* monoclinic H4 Na4 S3 Te1 [#8]: MS1 CBM effective mass 0.31 m_e
* Sc3Se2S [Immm], +1% uniaxial strain along [001]: SevenNet-0 (machine-learned potential) (remark: without LO-TO splitting) highest phonon wavenumber at q = 0 (without LO–TO splitting) 260 cm-1
* monoclinic nickel tantalate [#12]: PBEsol minimum optical phonon frequency ω_min at the Γ point (imaginary modes negative) -135.0 cm-1
* rhombohedral Hg2 S4 Se1 Zn3 [#160]: Stillinger-Weber (force field) bulk modulus K 81 GPa
* tetragonal In1 Ni6 Ta1 [#123]: BEEF-vdW volume 13 Å3/atom
* W2N [Pmmn]: r2SCAN electrical resistivity at 300 K 28 μΩ-cm; vs measured: W2N (β, Fm-3m): resistivity = 71 μΩ cm (298 K)
* rhombohedral Al1 As4 B3 [#160], constrained to the AlB3P4 lattice: HSE06 density of states within about 0.2 eV of the Fermi energy 0.050 states/eV per atom
* Y2In2GaN5 [R-3m]: MS-PBEl reciprocal of the direction-averaged inverse hole effective mass 0.660 m_e
* trigonal Ag1 Cu3 Hg2 [#164]: PET-OMat-S (machine-learned potential) C44 17.80 GPa, Poisson's ratio (Voigt–Reuss–Hill average) 0.408, longitudinal sound speed in the polycrystalline material 3.197 km s⁻¹, transverse acoustic velocity vT in polycrystalline form 1.262 km s⁻¹, elastic-constant Debye temperature TD 168.8 K
* trigonal Cs1 F6 Sn1 Tl1 [#149]: vdW-DF3-opt2 volume 23 Å3/atom
* trigonal Al3 In1 N3 Sb1 [#156]: LAK density of states within about 0.2 eV of the Fermi energy 0.114 states/eV per atom
* tetragonal silver aluminum diselenide [#115]: HISS computed energy gap 2.3 eV; vs measured: AgAlSe2 (chalcopyrite, I-42d): band gap = 2.55 eV
* cubic Ge1 Hf1 Ru2 [#225]: optB88-vdW volume 15 Å3/atom
* α′-Ag3In [#221], +2.25% shear deformation between [001] and [110]: HISS density of states within about 0.2 eV of the Fermi energy 0.233 states/eV per atom, average Fermi velocity 14.87 10⁵ m/s, stress in shear 1.254 GPa
* trigonal C1 Mo1 N1 Ta1 [#164]: WC formation energy per atom -0.5 eV per atom
* monoclinic Ca2 La1 O6 Ta1 [#12]: MACE-MPA-0 (machine-learned potential) volume 15 Å3/atom